Simulation summary

compound & symmetry & theory & average volume per atom [Å^3/atom] \\
\hline
Sc3Pt2Zn & P4/mmm & r2SCAN & 17.9 \\